DFT results

Formula & Symmetry & Method & K0 [GPa] & measured \\
\hline
InGaAlN3 & Cm & SevenNet-0 (machine-learned potential) & 164 & - \\
Hf5NbC2N4 & P-3m1 & MACE-MPA-0 (machine-learned potential) & 280 & - \\
Hg2Zn5S6Se & R3m & Stillinger-Weber (force field) & 81 & - \\
Si & Ia-3 & vdW-DF-C09 & 85 & bulk modulus 117 GPa (Si-III (bc8), pressure derivative fixed at 5, compression) \\
CoPtB & Ima2 & MACE-MPA-0 (machine-learned potential) & 256 & - \\
Sr2TiNbO6 & P4/mmm & DFT-PBEsol & 186 & - \\
CdHgSeTe & P3m1 & MACE-MPA-0+D3(BJ) (machine-learned potential) & 41 & - \\
ScAlO3 & R3c & r2SCAN+D3(BJ)-ATM & 198 & ScAlO3 (GdFeO3-type perovskite, Pnma): bulk modulus 218 GPa (isothermal, from high-pressure compression) \\
YSc2Ga2N5 & R-3m & DFT-PBEsol & 204 & - \\
Mg4CaO5 & Immm & SevenNet-l3i5+D3(BJ) (machine-learned potential) & 140 & - \\
Sc2AlN3 & C2/c & PET-OMat-S (machine-learned potential) & 209 & - \\
wurtzite BN & - & rev-vdW-DF2 & 378 & bulk modulus 375 GPa (wurtzite) \\
HfNb2MoN4 & P2/m & PET-OMat-S (machine-learned potential) & 290 & - \\
Mg3CdZn2Te6 & Pm & SevenNet-0 (machine-learned potential) & 36 & - \\
Ba2ZrSnO6 & P4/mmm & SevenNet-l3i5 (machine-learned potential) & 145 & - \\
B2 RuSc & Pm-3m & DFT-PBEsol & 158 & - \\
Ti2IrCu & P4/mmm & PET-OMat-S (machine-learned potential) & 169 & - \\
SnPtS2Se2 & Pm & MACE-MPA-0+D3(BJ) (machine-learned potential) & 41 & - \\
WAl5 & P6_322 & PET-MAD-S 1.6 (machine-learned potential) & 127 & - \\
anatase TiO2 & - & PET-OMAD-S (machine-learned potential) & 191 & bulk modulus 183 GPa (anatase) \\
ZrTiCo2Bi2 & P-4m2 & PET-OMat-S+D3(BJ) (machine-learned potential) & 132 & - \\
laurite (RuS2) & - & DFT (LDA) & 204 & - \\
Sn6SSe5 & C2/m & PET-OMat-S (machine-learned potential) & 48 & - \\
B20 CoGe & - & DFT-PBE & 140 & - \\